Simulation summary

Calculations on the mean line of the regular N atoms inside the GaN in a stack of GaN with SiO₂ films on its polar faces with PBEsol on HSE06 geometries (remark: one small model of the interface) yield a 1σ site-to-site variation in initial-state ΔBE(N 1s) of 0.08 eV.

Calculations on the mean line of the regular N atoms inside the electrode in a stack of TiN(001)/a-HfO₂/a-SiO₂/TiN(001) with 1.7 nm⁻² of excess O with PBEsol on r2SCAN geometries (remark: one small model of the interface) yield a 1σ site-to-site variation in initial-state ΔBE(N 1s) of 0.04 eV.

Calculations on the mean line of the regular N atoms inside the electrode in a stack of a-ZrO₂ between two TiN(001) contacts (5.2 extra O/nm²) with PBEsol on r2SCAN geometries (remark: one small model of the interface) yield a 1σ site-to-site variation in initial-state ΔBE(N 1s) of 0.04 eV.